First-principles data

| formula | case | method | remark | result |
|---|---|---|---|---|
| hydroxylated monoclinic HfO2(-111), with 2.3 terminal OH and 2.3 bridging OH per nm² | surface Hf atom (bonded to 6 O, and to N of the adsorbate; 1.5 Å below the adsorbate-free surface's top heavy atom) beside intact adsorbed ZrCp(NMe2)3, coverage 0.76 per nm² | PBEsol ΔSCF on r2SCAN+rVV10 geometries | its lab check passed, but had no case like this; less sure for a transition metal in a compound | core-level Hf 4f7/2 binding-energy shift (relative to the substrate's own line) 0.07 eV |
| SiO2(101) (α-cristobalite, single SiOH: 4.9 nm⁻²) | Hf atom (in C6H20HfN3O3Zr; bonded to 2 O and 3 N) of the adsorbed product of the step Zr-O-H* + Hf(NMe2)4 → Zr-O-Hf(NMe2)3* + HNMe2 (earlier: ZrCl4 binds at O-H and loses Cl as HCl, then H2O replaces the grafted group's Cl with OH, releasing HCl (three times)), at a coverage of 0.61/nm² | r2SCAN ΔSCF on r2SCAN+rVV10 geometries | not checked against measurements; the product may have lower forms; less sure for a transition metal in a compound | core-level Hf 4f7/2 binding-energy shift (relative to Hf bonded to 4 N in gaseous Hf(NMe2)4) 0.60 eV; initial-state part of the Hf 4f7/2 shift (relative to Hf bonded to 4 N in gaseous Hf(NMe2)4) 1.08 eV; final-state (screening) part of the Hf 4f7/2 shift (relative to Hf bonded to 4 N in gaseous Hf(NMe2)4) -0.48 eV |